DFT results

crystal	system	theory	remark	result
clean Ru(0001) surface	C atom (in C2H6Si; bonded to 3 H and Si) of the adsorbed product of the step SiMe3* → SiMe2* + Me* (earlier: SiMe3(NMe2) dissociates at its bond to NMe2), adsorption density 0.99 nm⁻²	RPBE ΔSCF on r2SCAN+rVV10 geometries	not checked against measurements; the product may have lower forms	C 1s binding energy plus the adsorbate-free surface's work function, minus the 1s binding energy of C bonded to 3 H and one Si in gas-phase Me3SiNMe2 -0.87 eV
AlN	interstitial carbon, charge -2, atom: C with 1 N at 1.54 Å and 4 Al at 1.80 to 2.01 Å, part of the defect	HSE06 ΔSCF on r2SCAN geometries	such values missed their lab check	C 1s core-level binding energy shift relative to substitutional C on the N site in charge state -1 -0.11 eV
bare Mo(110)	C atom (bonded to H and 2 C, and to Mo of the surface; C-C 1.43 to 1.45 Å, C-surface Mo 2.53 Å) of intact adsorbed pyridine, coverage 0.89 per nm²	PBEsol ΔSCF on r2SCAN+rVV10 geometries	not checked against measurements	core-level C 1s binding-energy shift (relative to C bonded to H and 2 C in gaseous pyridine, 1.39 and 1.39 Å from its heavy neighbours, after adding the adsorbate-free surface's work function) -1.69 eV
amorphous InGaZnO4 bearing 6.9 OH groups per square nanometer	C atom (in C3H9Si; bonded to 3 H and Si; one of 3 alike) of the adsorbed product of the step O-H* + SiMe3(NMe2) → O-SiMe3* + HNMe2, adsorption density 0.86 nm⁻²	r2SCAN ΔSCF on r2SCAN+rVV10 geometries	not checked against measurements; one small patch, and a learned potential made the glass; the surface is metastable, as it has a lower form; the product may have lower forms	XPS chemical shift of C 1s with respect to C bonded to 3 H and one Si in gaseous (dimethylamino)trimethylsilane -0.90 eV; C 1s XPS binding energy shift due to initial-state effects, relative to C attached to 3 H and Si in N-(trimethylsilyl)dimethylamine (TMSDMA) vapor -0.03 eV; C 1s final-state shift relative to C bonded to 3 H and Si in gas-phase DMATMS -0.87 eV